Calculated properties

Crystal, Case, Functional, Remark, ⁸⁹Y isotropic hyperfine coupling constant [MHz], A_dip(⁸⁹Y) (A∥ = A_iso + 2A_dip) [MHz]
cubic yttria, "complex formed by a nitrogen substitutional on oxygen and a nitrogen substitutional on oxygen, charge +3, spin 1/2, about C1 symmetry, nucleus: Y with 4 O at 2.15 to 2.19 Å and 2 N at 2.42 Å, 2.42 Å from the atom with the most spin", DD-PBE0 on HSE06 geometries, the isotropic part lacks core polarization, 9.44, -4.63